According to PBEsol, interstitial F at the Σ11 (113)[1-10] symmetric tilt grain boundary in fluorite CoSi2 (one solute atom per 0.94 nm²) (remark: not checked against measurements; it's nearly two separate defects in one place) has a segregation energy from its most stable form, which pushes one Co off its site into an interstice, in bulk CoSi2 (negative if bound) (most stable site) of -1.74 eV.